{"compound": "tetragonal HfZr2TiO8", "space_group": "I-4", "method": "PBE+U", "remark": "doubtful: it includes the strain energy of another functional's geometry", "energy of mixing ΔE_mix (reference states: HfZrO4 and ZrTiO4, both in space group I41/a) [meV/atom]": 0.340}